DFT results

C12H10FN3O in P2_1 by r2SCAN+rVV10 shifted to the HSE06 gap => long-wavelength refractive index 1.91, optical permittivity ε_opt 3.66, refractive index at 589 nm 2.08, optical anisotropy Δn in the long-wavelength limit 0.242, birefringence at 589 nm 0.383, Vd 5.0